Simulation summary

r2SCAN meta-GGA gives cubic Sb₂O₃(110) a surface energy of 0.11 J/m2.
r2SCAN meta-GGA predicts that Ba2NbMoO6 (I41/amd) has a net magnetic moment of 0.00 μB/atom.
r²SCAN+rVV10 gives Rh₂ZnSiS₆ (P2₁, #4) a formation energy of -0.71 eV/atom.
r2SCAN meta-GGA gives NiMn₅Ti₄Ge₂ (Amm2, #38) a largest atomic moment of 3.04 μB, a magnetisation of 0.33 T, a size of the spin polarisation at Fermi level of 12 % and a lead of parallel spins over the best other order of -32 meV per magnetic atom.